Computed values

BN (boron nitride), atomically thin sheet; DFT (PBEsol); electron affinity 1.40 eV
Mg3Zn3S5Se [P3m1, trigonal], neutral antisite Zn on the Mg sublattice (ZnMg) (site 3 of 3), 36-atom supercell, referenced to the pure elements; DFT (PBE); formation energy E_f 1.25 eV